Simulation summary

r²SCAN gives the (211) face of SmNiB4 [Pbam, no. 55] (ISPIN = 1) a surface energy of 1.8 J/m2.
r2SCAN, from the Fermi surface predicts that Heusler ScPt2Al has a mean plasma frequency of 6.54 eV.
AMSET without the carriers' screening of phonons (r2SCAN's bands fitted to HSE06's, with spin-orbit coupling) gives KInSb3P [P21/m, no. 11] a mobility of electrons at 300 K by AMSET of 190 cm²/(V s), a Seebeck coefficient with 10¹⁹ electrons per cm³ at 300 K by AMSET of -255 μV/K, a mobility of electrons at 300 K by AMSET along the second-best axis of 134 cm²/(V s), a rate at which polar phonons scatter electrons in the pure crystal at 300 K of 29.3 per ps, a share of polar phonons in the pure crystal's scattering of electrons at 300 K of 89 % and a conductivity with 10¹⁹ electrons per cm³ at 300 K by AMSET of 192 S/cm.
r²SCAN predicts that K6Na2BaPdSc4O12 [P-1, no. 2] has a volume of 15 Å³/atom.
r2SCAN, Reuss's bound at 300 K gives LaNiC [P42/mmc, no. 131] a Reuss bulk modulus at 300 K by r2SCAN of 117.8 GPa.
r²SCAN gives Mn3Al [I4/mmm] a net moment of 0.5 μB/atom.
r²SCAN predicts that Ni3Sc12N12H2 [Immm, no. 71] has a net moment of 0.0 μB/atom.
r²SCAN gives SrBi3 [C2/m, no. 12] a density of 7.99 g/cm³, an energy above competing phases of 115 meV/atom and a states at Fermi level of 0.22 per eV per atom.